DFT results

r2SCAN meta-GGA predicts that Ba8Ga3FeSe4 (Cm) has a density of states within about 0.4 eV of the Fermi energy of 0.465 states/eV per atom, a spin polarisation of the electronic states near the Fermi level of 3.99 %, a maximum local spin moment of 2.991 Bohr magnetons and a ΔE_mix vs. Cmcm Ba₂GaSe and Cmcm Ba₂FeSe of -12.52 meV atom⁻¹.
DFT (PBEsol) predicts that Al₃Cu₂RhZr₃ (P-62m) (remark: doubtful: the average over energy may be far from the value at the Fermi level itself, and can even change the other way) has a density of states within about 0.4 eV of the Fermi energy of 0.765 states/eV per atom.